Computed values

With r²SCAN+rVV10, we obtain for a gain peak (mostly the O-H stretch of hydrogen-bonded OH bonded to Si) in the infrared difference spectrum (after less before, reacting groups only, field normal to the surface, 20 cm-1 line width) of the step O-HfI3* + H2O → O-HfI2(OH)* + HI (earlier: HfI4 binds at O-H and loses I as HI) on α-cristobalite SiO2(101) with 4.9 single silanols per nm² (1.6 nm² cell) (remark: such values missed their lab check in r2SCAN+rVV10; the product may have lower forms) a harmonic wavenumber of 3477 cm⁻¹.